Calculated properties

When slip by 1/2[1-10] on (111) in GaSb [F$\bar{4}$3m, cubic] (shuffle plane, n-type with a carrier density of 10×10²⁰ cm⁻³) is calculated with PBEsol on r2SCAN geometries (remark: not checked against measurements), the unstable stacking fault energy (relaxed only along the normal) is 646 mJ/m².
When slip by 1/2[110] on (001) in BeSe [F$\bar{4}$3m, cubic] (slip between atomic layers separated by 1.29 Å) is calculated with r2SCAN meta-GGA (remark: not checked against measurements), the unstable stacking fault energy (relaxed only along the normal) is 2859 mJ/m², the fraction of the slip at the energy's maximum (relaxed only along the normal) is 0.5 and the greatest restoring stress (relaxed only along the normal) is 25.90 GPa.
When slip by 1/3[2-1-10] on (01-11) in WC [P-6m2] is calculated with RPBE on r2SCAN geometries (remark: not checked against measurements), the unstable stacking fault energy (also relaxed sideways) is 2603 mJ/m².
We ran LDA on r2SCAN geometries on slip by 1/6[11-2] on (111) in GaP [F$\bar{4}$3m, cubic] (glide set, 3% compressive strain normal to the slip plane, including the work done against the constant normal stress) (remark: not checked against measurements) and found that its unstable stacking fault energy (relaxed only along the normal) is 1631 mJ/m² and its fault energy after the whole slip (relaxed only along the normal) is 62.2 mJ/m².
We ran RPBE on r2SCAN geometries on slip by [001] on (110) in AlNi [Pm$\bar{3}$m, cubic] (2% biaxial tensile strain in the plane) (remark: not checked against measurements) and found that its unstable stacking fault energy (also relaxed sideways) is 636 mJ/m².
When slip by [0001] on (11-20) in SnAu [P6$_3$/mmc, hexagonal] (slip between atomic layers separated by 2.18 Å) is calculated with PBEsol on r2SCAN geometries (remark: not checked against measurements), the unstable stacking fault energy (relaxed only along the normal) is 516 mJ/m².
We ran PBEsol on r2SCAN geometries on slip by 1/6[11-2] on (111) in ZnSe [F$\bar{4}$3m, cubic] (slip between the narrowly spaced planes (glide set), 2×10²⁰ valence-band holes per cubic centimetre) (remark: not checked against measurements) and found that its unstable stacking fault energy (relaxed only along the normal) is 712 mJ/m² and its fault energy after the whole slip (relaxed only along the normal) is 19.3 mJ/m².
We ran PBEsol on r2SCAN geometries on slip by 1/2[1-10] on (111) in AlAs [F$\bar{4}$3m, cubic] (on the shuffle plane, 3% out-of-plane stretch, constant-stress work term included) (remark: not checked against measurements) and found that its unstable stacking fault energy (also relaxed sideways) is 962 mJ/m².
We ran LDA on r2SCAN geometries on slip by 1/6[-1-12] on (111) in ZrN [Fm$\bar{3}$m, cubic] (remark: not checked against measurements) and found that its unstable stacking fault energy (relaxed only along the normal) is 1695 mJ/m² and its fault energy after the whole slip (relaxed only along the normal) is 1210 mJ/m².
When slip by 1/3[-12-10] on (10-10) in ZnS [P6$_3$mc, hexagonal] (cut through the narrow interlayer gap, 1.10 Å wide) is calculated with PBEsol on r2SCAN geometries (remark: not checked against measurements), the unstable stacking fault energy (relaxed only along the normal) is 1229 mJ/m².
We ran LDA on r2SCAN geometries on slip by 1/6[11-2] on (111) in AlSb [F$\bar{4}$3m, cubic] (glide set, 3% tensile strain normal to the slip plane, including the work done against the constant normal stress) (remark: not checked against measurements) and found that its unstable stacking fault energy (relaxed only along the normal) is 1035 mJ/m² and its fault energy after the whole slip (relaxed only along the normal) is 20.8 mJ/m².
We ran HSE06 on r2SCAN geometries on slip by 1/2[1-10] on (111) in C [Fd$\bar{3}$m, cubic] (shuffle-type slip, 10×10²⁰ h⁺/cm³ of free carriers) (remark: not checked against measurements) and found that its unstable stacking fault energy (relaxed only along the normal) is 9766 mJ/m².
When slip by 1/3[2-1-10] on (0001) in SiC [P6$_3$mc, hexagonal] (shuffle set) is calculated with PBEsol on r2SCAN geometries (remark: not checked against measurements), the unstable stacking fault energy (also relaxed sideways) is 3573 mJ/m².
We ran PBEsol on r2SCAN geometries on slip by 1/3[-1-123] on (11-22) in InP [P63mc] (between atomic planes 1.33 Å apart) (remark: not checked against measurements) and found that its unstable stacking fault energy (also relaxed sideways) is 1455 mJ/m².
When slip by 1/2[1-10] on (110) in AlP [F$\bar{4}$3m, cubic] is calculated with PBEsol on r2SCAN geometries (remark: not checked against measurements), the unstable stacking fault energy (relaxed only along the normal) is 1501 mJ/m².
We ran RPBE on r2SCAN geometries on slip by 1/2[1-10] on (111) in Al3Sc [Pm-3m] (between atomic planes 2.34 Å apart, under 2% tensile biaxial strain in the plane) (remark: not checked against measurements) and found that its unstable stacking fault energy (also relaxed sideways) is 587 mJ/m².